Computed values

monoclinic GaAl₃AsSb₃ (space group Cm), ε_biax = -1% in the (100) plane by PET-OMAD-S (machine-learned potential) → V/N 27 Å³ per atom